Calculated properties

We ran r²SCAN on the 193Ir Mössbauer resonance in Ti₂Ir₃In (space group P4/mmm, No. 123) and found that its mean isomer shift δ with respect to metallic iridium is 0.69 mm/s.

We ran r²SCAN on the 193Ir Mössbauer resonance in TaWIr₂ (space group Pmma, No. 51) and found that its mean isomer shift δ with respect to metallic iridium is 0.82 mm/s.

We ran r²SCAN on the 193Ir Mössbauer resonance in RaIr₄S₈ (space group C2/m, No. 12) and found that its mean isomer shift δ with respect to metallic iridium is -0.50 mm/s.

We ran r²SCAN on the 193Ir Mössbauer resonance in FeIr₅Al₄ (space group P4/mmm, No. 123) and found that its mean isomer shift δ with respect to metallic iridium is -0.42 mm/s.